Calculated properties

LaBaSb (I4/mmm, no. 139)
functional: r2SCAN+rVV10
single-crystal elastic constant C11: 56.6 GPa
single-crystal elastic constant C12: 19.9 GPa
single-crystal elastic constant C13: 24.5 GPa
single-crystal elastic constant C33: 59.5 GPa
single-crystal elastic constant C44: 13.8 GPa
single-crystal elastic constant C66: 26.4 GPa

AlAu2Sc3 (P4/mmm, no. 123)
functional: DFT-r2SCAN
single-crystal elastic constant C11: 133 GPa
single-crystal elastic constant C12: 82.5 GPa
single-crystal elastic constant C13: 87.5 GPa
single-crystal elastic constant C33: 132 GPa
single-crystal elastic constant C44: 51.0 GPa
single-crystal elastic constant C66: 67.9 GPa

EuIr2P2 (P3221)
functional: DFT-r2SCAN
single-crystal elastic constant C11: 204 GPa
single-crystal elastic constant C12: 125 GPa
single-crystal elastic constant C13: 107 GPa
single-crystal elastic constant C33: 265 GPa
single-crystal elastic constant C44: 69.3 GPa
single-crystal elastic constant C14: 10.0 GPa

Cd3Tb (P63/mmc, no. 194)
functional: DFT-r2SCAN
single-crystal elastic constant C11: 84.1 GPa
single-crystal elastic constant C12: 62.2 GPa
single-crystal elastic constant C13: 40.4 GPa
single-crystal elastic constant C33: 126 GPa
single-crystal elastic constant C44: 28.3 GPa

Au4Ti3 (I4/mmm, no. 139)
functional: DFT-r2SCAN
single-crystal elastic constant C11: 195 GPa
single-crystal elastic constant C12: 153 GPa
single-crystal elastic constant C13: 127 GPa
single-crystal elastic constant C33: 240 GPa
single-crystal elastic constant C44: 81.8 GPa
single-crystal elastic constant C66: 117 GPa

Ba2ZnZrSe5 (Cmc21)
functional: r2SCAN+rVV10
single-crystal elastic constant C11: 98.3 GPa
single-crystal elastic constant C12: 26.8 GPa
single-crystal elastic constant C13: 33.4 GPa
single-crystal elastic constant C22: 58.4 GPa
single-crystal elastic constant C23: 33.1 GPa
single-crystal elastic constant C33: 65.8 GPa

ScY2LaSe6 (R3, no. 146)
functional: r2SCAN+rVV10
single-crystal elastic constant C11: 92.4 GPa
single-crystal elastic constant C12: 56.3 GPa
single-crystal elastic constant C13: 46.6 GPa
single-crystal elastic constant C33: 80.7 GPa
single-crystal elastic constant C44: 26.0 GPa
single-crystal elastic constant C14: -3.4 GPa

InPt3Sr2Si4 (P-4m2, no. 115)
functional: DFT-r2SCAN
single-crystal elastic constant C11: 180 GPa
single-crystal elastic constant C12: 68.8 GPa
single-crystal elastic constant C13: 86.7 GPa
single-crystal elastic constant C33: 185 GPa
single-crystal elastic constant C44: 51.3 GPa
single-crystal elastic constant C66: 33.0 GPa

Nb2NiSe6 (C2/m)
functional: r2SCAN+rVV10
single-crystal elastic constant C11: 40.5 GPa
single-crystal elastic constant C12: 12.8 GPa
single-crystal elastic constant C13: 18.6 GPa
single-crystal elastic constant C22: 145 GPa
single-crystal elastic constant C23: 26.5 GPa
single-crystal elastic constant C33: 140 GPa

BaLi2Si (Pmmn, no. 59)
functional: DFT-r2SCAN
single-crystal elastic constant C44: 18.5 GPa
single-crystal elastic constant C55: 12.7 GPa
single-crystal elastic constant C66: 22.9 GPa

Ti5CsTe8 (C2/m, no. 12)
functional: r2SCAN+rVV10
single-crystal elastic constant C11: 74.0 GPa
single-crystal elastic constant C12: 29.6 GPa
single-crystal elastic constant C13: 28.3 GPa
single-crystal elastic constant C22: 78.7 GPa
single-crystal elastic constant C23: 19.5 GPa
single-crystal elastic constant C33: 73.3 GPa

AlCr2VB4 (Pmmm, no. 47)
functional: DFT-r2SCAN
single-crystal elastic constant C11: 549 GPa
single-crystal elastic constant C12: 65.0 GPa
single-crystal elastic constant C13: 88.5 GPa
single-crystal elastic constant C22: 391 GPa
single-crystal elastic constant C23: 85.9 GPa
single-crystal elastic constant C33: 473 GPa

BiCa2SrP (P4/mmm, no. 123)
functional: r2SCAN+rVV10
single-crystal elastic constant C11: 103 GPa
single-crystal elastic constant C12: 10.0 GPa
single-crystal elastic constant C13: 5.7 GPa
single-crystal elastic constant C33: 98.6 GPa
single-crystal elastic constant C44: 18.6 GPa
single-crystal elastic constant C66: 23.3 GPa

C18H26K2N2O4S4 (P-1)
functional: r2SCAN+rVV10
single-crystal elastic constant C45: -0.9 GPa
single-crystal elastic constant C46: 0.7 GPa
single-crystal elastic constant C56: -2.1 GPa

Sn2Se3 (Cc, no. 9)
functional: r2SCAN+rVV10
single-crystal elastic constant C11: 34.8 GPa
single-crystal elastic constant C12: 4.6 GPa
single-crystal elastic constant C13: 21.9 GPa
single-crystal elastic constant C22: 28.9 GPa
single-crystal elastic constant C23: 13.4 GPa
single-crystal elastic constant C33: 50.7 GPa

ZnAu2AgMg (P21/m, no. 11)
functional: DFT-r2SCAN
single-crystal elastic constant C46: 4.5 GPa